Relaxed structures from a DFT study of Ni(EtCp)2 adsorbed on Al/Ni-terminated NiAl(110) precovered with 4.9 C2H5 per nm²

They can include metastable forms and reference structures, such as a clean host or a free molecule. Learned potentials proposed many of the starting structures, and made any amorphous part.

A slab (Al56C30H58Ni57, net moment 1.7 μB), relaxed in rev-vdW-DF2 with the first 56 atoms held:
201
Lattice="14.112 0 0 -4.704 11.6418 0 0 0 27.5" pbc="T T F"
Ni 0 0 6
Ni 7.056 0 6
Al 4.704 0.832 6
Al 11.76 0.832 6
Ni 2.352 1.663 6
Ni 9.408 1.663 6
Al 0 2.495 6
Al 7.056 2.495 6
Ni 4.704 3.326 6
Ni 11.76 3.326 6
Al 2.352 4.158 6
Al 9.408 4.158 6
Ni 0 4.989 6
Ni 7.056 4.989 6
Al -2.352 5.821 6
Al 4.704 5.821 6
Ni 2.352 6.652 6
Ni 9.408 6.652 6
Al 0 7.484 6
Al 7.056 7.484 6
Ni -2.352 8.316 6
Ni 4.704 8.316 6
Al 2.352 9.147 6
Al 9.408 9.147 6
Ni 0 9.979 6
Ni 7.056 9.979 6
Al -2.352 10.81 6
Al 4.704 10.81 6
Ni 3.528 0 8.037
Ni 10.584 0 8.037
Al 1.176 0.832 8.037
Al 8.232 0.832 8.037
Ni 5.88 1.663 8.037
Ni 12.936 1.663 8.037
Al 3.528 2.495 8.037
Al 10.584 2.495 8.037
Ni 1.176 3.326 8.037
Ni 8.232 3.326 8.037
Al -1.176 4.158 8.037
Al 5.88 4.158 8.037
Ni 3.528 4.989 8.037
Ni 10.584 4.989 8.037
Al 1.176 5.821 8.037
Al 8.232 5.821 8.037
Ni -1.176 6.652 8.037
Ni 5.88 6.652 8.037
Al 3.528 7.484 8.037
Al 10.584 7.484 8.037
Ni 1.176 8.316 8.037
Ni 8.232 8.316 8.037
Al -1.176 9.147 8.037
Al 5.88 9.147 8.037
Ni -3.528 9.979 8.037
Ni 3.528 9.979 8.037
Al 1.176 10.81 8.037
Al 8.232 10.81 8.037
Al 7.066 2.466 10.016
Ni 4.71 3.281 9.997
Al 9.409 4.115 10.03
Al 2.389 4.156 9.996
Al 7.03 7.437 10.035
Al 0.019 7.465 10.032
Al 2.357 9.135 10.017
Al 9.45 9.139 10.021
Ni 7.023 9.936 10.025
Ni 0.013 9.997 10.018
Ni 2.351 11.638 9.986
Ni 0.079 0.006 10.067
Al 4.69 0.806 10.091
Al 11.785 0.814 10.106
Ni 2.359 1.622 10.122
Ni 9.461 1.632 10.125
Al 0.012 2.48 10.069
Ni 0.016 4.971 10.056
Ni 7.085 4.971 10.051
Al -2.331 5.786 10.085
Al 4.732 5.801 10.089
Ni 9.402 6.647 10.094
Ni 2.421 6.668 10.06
Ni -2.351 8.265 10.116
Al -2.318 10.786 10.104
Al 4.711 10.78 10.054
Ni 11.746 3.277 10.221
Ni 4.687 8.264 10.215
Ni 8.21 8.317 11.833
Ni 8.21 3.267 11.927
Ni 1.311 3.38 11.899
Ni 10.478 4.924 11.921
Ni 1.221 8.302 11.931
Ni 3.45 9.933 11.913
Ni 5.922 1.646 11.955
Ni 13.014 1.659 12.037
Ni 3.55 4.916 11.955
Ni 5.919 6.605 12.044
Ni -1.074 6.67 12.001
Ni -3.501 9.917 12.009
Al 8.252 10.771 11.973
Ni 5.864 11.578 12.02
Al 8.187 0.794 12.105
Al 5.874 4.075 12.089
Al 1.264 5.818 12.074
Al -1.075 9.121 12.069
Al 1.21 10.794 12.133
Al 3.596 2.472 12.161
Al -1.113 4.174 12.189
Al 10.601 7.429 12.239
Al 5.895 9.127 12.22
Ni -1.137 11.586 12.214
Al 1.216 0.781 12.263
Al 8.237 5.737 12.261
Al 10.563 2.446 12.48
Al 3.528 7.427 12.521
H 13.304 1.943 13.831
H -1.385 6.413 13.79
C -1.396 5.282 13.92
H 6.154 6.707 13.927
H -3.718 9.65 13.858
H 5.709 11.336 13.89
C 0.21 1.45 13.969
C 7.242 6.403 13.982
C 10.435 8.524 14.012
C 5.607 10.211 13.981
H 11.669 5.11 14.231
H 0.818 2.31 14.298
H 7.735 7.329 14.31
H 4.551 10.093 14.28
C -1.206 11.535 14.257
H 9.418 8.327 14.388
C 10.678 2.3 14.535
H -2.099 10.957 14.53
H 3.313 0.928 14.586
C 3.535 7.353 14.578
H 11.423 1.527 14.79
H 6.93 4.372 14.765
H 0.602 5.231 14.802
H 3.406 6.285 14.834
H -1.619 8.413 14.804
H 7.579 9.709 14.829
H 0.2 9.924 14.759
H 8.975 11.158 14.788
H 0.917 11.544 14.805
H 11.095 3.26 14.885
H 4.548 7.629 14.919
H 8.957 1.02 15.006
H 8.587 2.748 14.98
H 1.462 7.912 14.991
H 2.579 9.277 14.996
C -0.006 10.976 15.013
C 0.051 0.447 15.118
H 4.716 3.933 15.148
C -0.441 5.006 15.086
C 7.354 5.339 15.085
C -2.662 8.271 15.136
C 6.524 9.778 15.137
C 9.361 2.017 15.257
H 8.409 5.148 15.341
C 2.484 8.216 15.277
H -0.478 3.952 15.403
H 1.028 0.178 15.546
H 2.061 3.894 15.527
H -2.742 7.239 15.511
H 6.236 8.783 15.509
H 13.544 0.861 15.935
H 6.577 1.607 15.876
C 4.191 3.289 15.85
H -0.684 5.631 15.964
H 6.827 5.653 16.005
H -2.828 8.952 15.989
H 6.468 10.48 15.987
C 2.78 3.272 16.053
H -0.18 11.022 16.107
H 9.478 2.046 16.356
H 2.553 8.162 16.379
C 6.261 2.052 16.836
C 4.795 2.354 16.75
H 6.822 3 16.91
C 2.495 2.32 17.079
H 1.392 6.314 17.34
H 4.129 6.671 17.329
C 3.735 1.758 17.509
H 1.511 2.074 17.472
H 6.17 0.143 17.89
Ni 3.742 3.874 17.877
H 7.742 0.959 17.988
C 6.656 1.126 17.983
C 4.029 5.981 18.164
H 3.856 1.012 18.291
H 0.344 4.239 18.363
C 1.433 6.127 18.425
H 6.146 5.334 18.539
H -0.691 5.675 18.546
C 0.269 5.228 18.841
C 5.091 5.271 18.798
C 2.791 5.593 18.777
H 1.313 7.119 18.9
H 6.374 1.554 18.957
C 4.521 4.437 19.807
C 3.108 4.638 19.796
H 0.243 5.077 19.93
H 2.393 4.129 20.436
H 5.064 3.756 20.456

A slab (Al56C30H58Ni57, net moment 1.8 μB), relaxed in rev-vdW-DF2 with the first 56 atoms held:
201
Lattice="14.112 0 0 -4.704 11.6418 0 0 0 27.5" pbc="T T F"
Ni 0 0 6
Ni 7.056 0 6
Al 4.704 0.832 6
Al 11.76 0.832 6
Ni 2.352 1.663 6
Ni 9.408 1.663 6
Al 0 2.495 6
Al 7.056 2.495 6
Ni 4.704 3.326 6
Ni 11.76 3.326 6
Al 2.352 4.158 6
Al 9.408 4.158 6
Ni 0 4.989 6
Ni 7.056 4.989 6
Al -2.352 5.821 6
Al 4.704 5.821 6
Ni 2.352 6.652 6
Ni 9.408 6.652 6
Al 0 7.484 6
Al 7.056 7.484 6
Ni -2.352 8.316 6
Ni 4.704 8.316 6
Al 2.352 9.147 6
Al 9.408 9.147 6
Ni 0 9.979 6
Ni 7.056 9.979 6
Al -2.352 10.81 6
Al 4.704 10.81 6
Ni 3.528 0 8.037
Ni 10.584 0 8.037
Al 1.176 0.832 8.037
Al 8.232 0.832 8.037
Ni 5.88 1.663 8.037
Ni 12.936 1.663 8.037
Al 3.528 2.495 8.037
Al 10.584 2.495 8.037
Ni 1.176 3.326 8.037
Ni 8.232 3.326 8.037
Al -1.176 4.158 8.037
Al 5.88 4.158 8.037
Ni 3.528 4.989 8.037
Ni 10.584 4.989 8.037
Al 1.176 5.821 8.037
Al 8.232 5.821 8.037
Ni -1.176 6.652 8.037
Ni 5.88 6.652 8.037
Al 3.528 7.484 8.037
Al 10.584 7.484 8.037
Ni 1.176 8.316 8.037
Ni 8.232 8.316 8.037
Al -1.176 9.147 8.037
Al 5.88 9.147 8.037
Ni -3.528 9.979 8.037
Ni 3.528 9.979 8.037
Al 1.176 10.81 8.037
Al 8.232 10.81 8.037
Al 7.066 2.464 10.016
Ni 4.71 3.277 10
Al 2.39 4.145 9.994
Al 9.413 4.113 10.03
Al 7.033 7.432 10.041
Al 0.021 7.455 10.031
Al 2.368 9.13 10.028
Al 9.452 9.132 10.02
Ni 7.029 9.933 10.017
Ni 0.02 9.985 10.008
Al 4.718 10.781 10.048
Ni 2.357 11.636 9.982
Al 4.697 0.798 10.093
Al 11.793 0.812 10.106
Ni 2.37 1.604 10.13
Ni 9.469 1.63 10.125
Al 0.018 2.47 10.068
Ni 0.011 4.959 10.052
Ni 7.086 4.97 10.057
Al -2.329 5.781 10.09
Al 4.738 5.797 10.092
Ni 9.403 6.643 10.095
Ni 2.427 6.666 10.064
Ni -2.349 8.259 10.111
Al -2.31 10.777 10.103
Ni -4.62 11.638 10.064
Ni 11.751 3.273 10.223
Ni 4.696 8.265 10.206
Ni 8.213 8.311 11.837
Ni 8.214 3.265 11.924
Ni 1.313 3.36 11.898
Ni 10.48 4.919 11.925
Ni 1.212 8.282 11.927
Ni 3.477 9.949 11.92
Ni 5.923 1.642 11.96
Ni 13.03 1.652 12.042
Ni 3.555 4.903 11.952
Ni -1.06 6.662 12.012
Ni -3.492 9.907 12.001
Al 8.257 10.764 11.97
Ni 5.874 11.575 12.016
Al 8.191 0.802 12.097
Al 5.873 4.069 12.095
Al 1.268 5.791 12.055
Ni 5.919 6.603 12.065
Al -1.075 9.108 12.067
Al 1.222 10.79 12.116
Al 3.596 2.459 12.169
Al -1.112 4.161 12.198
Al 10.604 7.413 12.237
Al 5.909 9.122 12.206
Ni -1.112 11.545 12.219
Al 1.225 0.765 12.261
Al 8.234 5.729 12.279
Al 10.57 2.441 12.476
Al 3.55 7.408 12.467
H -1.304 6.376 13.826
H 13.311 1.93 13.853
C -1.353 5.246 13.947
H -3.695 9.636 13.858
C 5.55 10.246 13.942
H 5.771 11.354 13.9
C 0.196 1.394 13.971
C 7.222 6.333 14.018
H 6.155 6.708 13.958
C 10.377 8.509 13.998
H 4.476 10.216 14.193
H 0.837 2.216 14.332
H 11.711 5.103 14.265
H 9.332 8.371 14.322
C -1.036 11.264 14.255
H 7.763 7.221 14.375
C 10.657 2.318 14.534
C 3.177 7.561 14.486
H 3.637 0.668 14.599
H 2.106 7.824 14.559
H -1.989 10.805 14.553
H 0.205 9.482 14.667
H 8.806 11.136 14.724
H 11.431 1.582 14.813
H 6.74 4.32 14.767
H 0.66 5.008 14.787
H 1.087 11.009 14.778
H 8.538 2.675 14.935
H 11.027 3.3 14.874
H 2.991 5.416 14.867
H -1.732 8.27 14.886
H 3.725 8.43 14.885
H 7.431 9.582 14.885
H 8.992 0.97 15.015
C 0.105 10.539 14.968
C 0.004 0.345 15.072
C -0.395 4.911 15.097
C 7.268 5.234 15.089
C 6.36 9.679 15.122
C 9.343 1.992 15.243
C -2.793 8.175 15.164
H 8.306 4.937 15.303
C 3.469 6.307 15.307
H -0.54 3.874 15.441
H 4.548 6.091 15.355
H 6 8.675 15.394
H -3.735 11.586 15.416
H 4.471 3.664 15.489
H 11.166 7.139 15.504
H 6.476 1.305 15.726
H 13.599 0.771 15.952
H -0.55 5.577 15.965
H 6.809 5.57 16.038
H -2.969 8.841 16.027
H 6.271 10.321 16.017
C 4.034 2.905 16.133
H 1.851 3.42 16.09
H -0.055 10.555 16.063
H 9.442 2.058 16.342
H 3.106 6.4 16.346
C 2.649 2.774 16.448
C 6.241 1.674 16.742
C 4.76 1.889 16.831
H 6.749 2.651 16.815
C 2.506 1.666 17.339
C 3.805 1.125 17.577
H 7.897 0.618 17.67
H 1.672 11.348 17.678
C 6.808 0.712 17.783
H 1.575 1.31 17.775
H 1.764 6.055 18.066
H 4.031 0.285 18.229
H 4.459 5.956 18.218
Ni 3.739 3.156 18.265
H 0.464 3.889 18.299
H 6.601 1.065 18.806
H -0.501 5.305 18.778
C 4.22 5.152 18.91
C 0.38 4.701 19.036
C 1.643 5.563 19.045
H 6.223 4.214 19.298
C 2.906 4.82 19.373
C 5.15 4.233 19.479
H 1.518 6.381 19.778
H 0.194 4.245 20.02
C 3.041 3.687 20.239
C 4.42 3.327 20.305
H 2.229 3.171 20.745
H 4.836 2.493 20.864

A slab (Al56C30H58Ni57, net moment 1.7 μB), relaxed in rev-vdW-DF2 with the first 56 atoms held:
201
Lattice="14.112 0 0 -4.704 11.6418 0 0 0 27.5" pbc="T T F"
Ni 0 0 6
Ni 7.056 0 6
Al 4.704 0.832 6
Al 11.76 0.832 6
Ni 2.352 1.663 6
Ni 9.408 1.663 6
Al 0 2.495 6
Al 7.056 2.495 6
Ni 4.704 3.326 6
Ni 11.76 3.326 6
Al 2.352 4.158 6
Al 9.408 4.158 6
Ni 0 4.989 6
Ni 7.056 4.989 6
Al -2.352 5.821 6
Al 4.704 5.821 6
Ni 2.352 6.652 6
Ni 9.408 6.652 6
Al 0 7.484 6
Al 7.056 7.484 6
Ni -2.352 8.316 6
Ni 4.704 8.316 6
Al 2.352 9.147 6
Al 9.408 9.147 6
Ni 0 9.979 6
Ni 7.056 9.979 6
Al -2.352 10.81 6
Al 4.704 10.81 6
Ni 3.528 0 8.037
Ni 10.584 0 8.037
Al 1.176 0.832 8.037
Al 8.232 0.832 8.037
Ni 5.88 1.663 8.037
Ni 12.936 1.663 8.037
Al 3.528 2.495 8.037
Al 10.584 2.495 8.037
Ni 1.176 3.326 8.037
Ni 8.232 3.326 8.037
Al -1.176 4.158 8.037
Al 5.88 4.158 8.037
Ni 3.528 4.989 8.037
Ni 10.584 4.989 8.037
Al 1.176 5.821 8.037
Al 8.232 5.821 8.037
Ni -1.176 6.652 8.037
Ni 5.88 6.652 8.037
Al 3.528 7.484 8.037
Al 10.584 7.484 8.037
Ni 1.176 8.316 8.037
Ni 8.232 8.316 8.037
Al -1.176 9.147 8.037
Al 5.88 9.147 8.037
Ni -3.528 9.979 8.037
Ni 3.528 9.979 8.037
Al 1.176 10.81 8.037
Al 8.232 10.81 8.037
Ni 7.04 0.002 10.037
Al 4.706 0.841 10.035
Ni 9.46 1.679 10.049
Al 7.07 2.498 10.018
Ni 4.724 3.312 10.015
Al 9.404 4.13 10.031
Al 2.374 4.16 9.998
Ni -0.015 4.957 10.035
Ni 7.069 5.002 10.033
Al -2.331 5.805 10.043
Al 4.699 5.817 10.046
Ni 9.383 6.625 10.028
Al -0.009 7.458 10.04
Al 9.383 9.122 10.036
Ni -4.683 11.635 10.033
Al 11.798 0.826 10.074
Ni 2.343 1.666 10.056
Al 0 2.472 10.069
Ni 2.408 6.677 10.059
Al 7.063 7.491 10.062
Ni -2.299 8.333 10.085
Al 2.345 9.158 10.053
Ni 7.003 9.938 10.098
Ni -0.015 9.97 10.14
Al -2.343 10.801 10.075
Al 4.686 10.801 10.085
Ni 11.751 3.281 10.204
Ni 4.699 8.339 10.237
Ni 10.61 0.034 11.932
Ni 3.562 0.05 11.947
Ni 5.911 1.693 11.931
Ni 8.215 3.322 11.946
Ni 1.273 3.377 11.898
Ni 3.515 4.892 11.941
Ni 10.528 4.957 11.873
Ni 5.876 6.621 11.887
Ni 1.116 8.257 11.91
Ni -3.574 9.931 11.919
Al 1.204 5.81 12.022
Ni -1.154 6.668 12.024
Al 10.595 7.465 12.004
Ni 8.247 8.273 12.037
Ni 3.445 9.982 12.008
Al 8.256 0.877 12.067
Ni 12.993 1.655 12.051
Al 5.896 4.135 12.138
Al 8.234 10.765 12.072
Al 1.212 0.782 12.22
Al 3.58 2.471 12.195
Al -1.137 4.185 12.191
Al 1.161 10.883 12.185
Al 8.253 5.766 12.264
Al 3.514 7.432 12.323
Al 10.572 2.486 12.522
Al -1.203 9.152 12.452
Al 5.875 9.186 12.451
H -1.291 6.439 13.849
C 0.238 1.509 13.939
H 13.261 1.819 13.921
C -1.34 5.305 13.945
H 8.022 8.041 13.921
H 3.182 9.749 13.858
C 2.113 10.111 13.87
C 8.114 6.92 13.993
H 3.51 5.591 14.077
H 1.557 9.199 14.148
H 0.761 2.443 14.205
C 3.647 6.684 14.243
H 11.739 5.154 14.294
H 7.132 6.632 14.409
C -1.516 9.597 14.444
C 5.621 9.517 14.481
H -2.607 9.756 14.515
H 5.198 10.534 14.456
C 10.663 2.64 14.573
H 4.704 6.784 14.554
H -1.07 10.6 14.582
H 0.698 4.986 14.719
H 10.203 7.034 14.652
H 7.267 0.424 14.768
H 11.612 3.146 14.811
H 4.797 8.861 14.797
H 9.335 11.162 14.822
H 9.86 3.337 14.867
H 11.333 0.613 15.027
C 9.234 6.633 15.001
H 1.651 7.094 15.037
C 2.004 11.144 15.001
C 0.397 0.483 15.074
C -0.351 4.929 15.057
H 9.59 0.849 15.231
H 4.974 4.644 15.249
H 9.378 5.554 15.165
H 7.68 9.911 15.167
H 0.96 11.448 15.165
H 1.46 0.272 15.264
C 10.571 1.335 15.359
H 2.596 3.367 15.44
H -0.519 3.896 15.399
C 2.702 7.113 15.365
H 7.72 2.861 15.471
H -1.604 7.688 15.513
H 0.014 8.41 15.486
C -1.059 8.645 15.549
C 6.735 9.474 15.529
C 4.805 3.676 15.715
H 2.914 8.134 15.72
C 3.549 3.003 15.821
H -0.456 5.591 15.935
H 6.957 8.447 15.85
H -0.06 0.846 16.013
H 9.027 7.104 15.98
H 2.398 10.738 15.952
H 2.783 6.436 16.234
H 10.717 1.492 16.444
C 5.804 2.896 16.37
C 7.263 3.232 16.409
H 7.373 4.33 16.371
H 6.447 10.043 16.431
C 3.766 1.794 16.549
H -1.239 9.076 16.551
H 3.009 1.061 16.818
C 5.15 1.735 16.898
H 5.625 0.939 17.467
H 0.971 2.823 17.535
H 8.002 1.567 17.615
C 8.021 2.668 17.609
H 9.075 2.977 17.58
H 1.321 5.331 17.712
Ni 4.277 3.451 17.807
H -0.504 3.668 18.064
H 3.811 6.279 18.225
C 0.528 3.417 18.349
H 7.583 3.021 18.554
C 1.342 4.686 18.606
C 3.869 5.333 18.76
C 2.77 4.444 18.999
H 0.479 2.779 19.244
C 5.047 4.767 19.328
H 6.045 5.199 19.294
H 0.854 5.272 19.407
C 3.289 3.324 19.723
C 4.688 3.52 19.922
H 2.722 2.454 20.044
H 5.365 2.829 20.419

A slab (Al56C30H58Ni57, net moment 1.7 μB), relaxed in rev-vdW-DF2 with the first 56 atoms held:
201
Lattice="14.112 0 0 -4.704 11.6418 0 0 0 27.5" pbc="T T F"
Ni 0 0 6
Ni 7.056 0 6
Al 4.704 0.832 6
Al 11.76 0.832 6
Ni 2.352 1.663 6
Ni 9.408 1.663 6
Al 0 2.495 6
Al 7.056 2.495 6
Ni 4.704 3.326 6
Ni 11.76 3.326 6
Al 2.352 4.158 6
Al 9.408 4.158 6
Ni 0 4.989 6
Ni 7.056 4.989 6
Al -2.352 5.821 6
Al 4.704 5.821 6
Ni 2.352 6.652 6
Ni 9.408 6.652 6
Al 0 7.484 6
Al 7.056 7.484 6
Ni -2.352 8.316 6
Ni 4.704 8.316 6
Al 2.352 9.147 6
Al 9.408 9.147 6
Ni 0 9.979 6
Ni 7.056 9.979 6
Al -2.352 10.81 6
Al 4.704 10.81 6
Ni 3.528 0 8.037
Ni 10.584 0 8.037
Al 1.176 0.832 8.037
Al 8.232 0.832 8.037
Ni 5.88 1.663 8.037
Ni 12.936 1.663 8.037
Al 3.528 2.495 8.037
Al 10.584 2.495 8.037
Ni 1.176 3.326 8.037
Ni 8.232 3.326 8.037
Al -1.176 4.158 8.037
Al 5.88 4.158 8.037
Ni 3.528 4.989 8.037
Ni 10.584 4.989 8.037
Al 1.176 5.821 8.037
Al 8.232 5.821 8.037
Ni -1.176 6.652 8.037
Ni 5.88 6.652 8.037
Al 3.528 7.484 8.037
Al 10.584 7.484 8.037
Ni 1.176 8.316 8.037
Ni 8.232 8.316 8.037
Al -1.176 9.147 8.037
Al 5.88 9.147 8.037
Ni -3.528 9.979 8.037
Ni 3.528 9.979 8.037
Al 1.176 10.81 8.037
Al 8.232 10.81 8.037
Al 4.694 0.863 10.036
Ni 9.417 1.675 10.041
Al 7.051 2.509 10.027
Ni 4.701 3.348 10.035
Al 2.351 4.188 10.043
Ni 7.058 4.999 10.001
Ni 9.363 6.666 10.046
Al -0.026 7.507 10.045
Al 2.355 9.194 10.026
Ni -0.001 0.029 10.063
Ni 7.042 0.011 10.063
Al 11.719 0.838 10.057
Ni 2.321 1.656 10.093
Al -0.004 2.519 10.09
Ni 11.759 3.383 10.12
Al 9.416 4.182 10.077
Ni -0.083 4.992 10.093
Al 4.686 5.828 10.069
Al 11.723 5.842 10.119
Ni 2.379 6.716 10.071
Al 7.056 7.529 10.05
Ni -2.363 8.346 10.056
Ni 4.672 8.331 10.096
Al 9.347 9.151 10.055
Ni -0.007 9.982 10.084
Ni 7.02 10.004 10.069
Al -2.364 10.833 10.056
Al 4.699 10.845 10.11
Ni 3.533 0.038 11.941
Ni 12.88 1.66 11.924
Ni 5.931 6.668 11.909
Ni 1.215 8.351 11.903
Ni -3.572 9.998 11.907
Ni 5.874 1.697 11.961
Ni 8.188 3.319 11.957
Ni 1.232 3.396 11.956
Ni 3.495 4.966 12.05
Al 1.149 5.868 11.992
Ni -1.195 6.766 12.016
Al 10.491 7.529 12.044
Ni 3.491 9.99 12.026
Al 8.218 0.888 12.122
Al 10.541 2.549 12.12
Al 5.896 4.158 12.116
Al 8.185 5.813 12.102
Al 5.835 9.19 12.114
Al 8.218 10.832 12.085
Ni 10.581 0.056 12.247
Al 3.549 2.51 12.152
Ni 10.515 5.074 12.182
Al 3.546 7.452 12.237
Ni 8.137 8.353 12.245
Al 1.127 10.895 12.168
Al -1.244 9.226 12.271
Al 1.149 0.848 12.434
Al -1.196 4.199 12.366
C 1.94 9.822 13.789
H 3.706 5.268 13.888
H 1.625 8.765 13.915
H 3.05 9.77 13.943
C 3.639 6.393 14.034
H -1.215 6.951 13.952
C -1.077 8.068 14.027
C 10.453 5.551 14.173
C 10.721 0.264 14.272
H 0.597 3.803 14.256
C -0.482 4.063 14.303
C 8.058 8.515 14.279
H 4.636 6.617 14.444
H 10.288 6.62 14.394
H -0.052 8.159 14.407
C 1.419 0.865 14.473
H 10.71 1.337 14.526
H 11.48 5.357 14.511
H 7.029 11.566 14.545
H 2.494 0.631 14.58
H 9.049 8.163 14.602
H 8.029 9.58 14.559
H 12.902 2.058 14.729
H -0.505 5.078 14.743
H 1.541 6.471 14.71
H -3.093 8.616 14.733
H 1.295 1.901 14.827
H 8.42 4.96 14.779
H 6.942 6.703 14.829
H 6.359 0.053 14.921
H 9.6 3.665 14.895
H 5.978 8.183 14.881
H 4.955 10.108 14.946
H -4.058 10.515 14.92
H 0.25 10.633 14.948
C 9.473 4.75 15.03
C 1.351 10.636 14.966
H 3.977 11.584 14.989
H 5.607 4.209 15.108
C 2.562 6.626 15.1
C 6.983 7.776 15.073
C -2.053 8.59 15.092
C 4.993 11.19 15.143
C -1.212 3.056 15.19
H 13.632 0.179 15.321
H 11.847 3.337 15.344
C -4.12 11.541 15.309
H 2.96 3.679 15.37
H -1.802 9.624 15.373
H 2.605 7.654 15.497
H 7.784 2.034 15.645
C 5.166 3.414 15.709
C 3.773 3.147 15.859
H 1.68 10.222 15.937
H 2.691 5.937 15.951
H -2.03 7.971 16.007
H 9.612 4.985 16.104
H -0.747 2.962 16.189
H 7.17 7.87 16.162
H 5.239 11.321 16.215
H -3.786 11.511 16.364
C 5.9 2.484 16.514
C 7.392 2.413 16.61
H 7.792 3.436 16.696
C 3.633 2.056 16.769
H 2.695 1.617 17.1
C 4.941 1.647 17.168
H 1.349 4.169 17.193
H 7.611 0.502 17.647
H 4.559 6.62 17.626
C 7.92 1.553 17.755
H 9.019 1.573 17.777
Ni 4.599 3.701 17.76
H 5.168 0.848 17.869
H 1.963 6.455 18.034
H 0.018 4.865 18.145
C 1.054 4.497 18.2
C 4.575 5.795 18.337
H 6.771 5.39 18.581
H 7.552 1.917 18.727
C 1.993 5.592 18.716
C 5.743 5.148 18.84
H 1.064 3.615 18.857
C 3.421 5.169 18.904
C 5.318 4.113 19.729
H 1.613 5.959 19.687
C 3.892 4.119 19.758
H 3.266 3.443 20.336
H 5.966 3.43 20.273
